Computed values

CH3CC adsorbate on Ru(10-11) | optB88-vdW//rev-vdW-DF2 (remark: the same calculation in rev-vdW-DF2 missed its lab check) | formation energy (against CH4(g) and H2(g)): 1.91 eV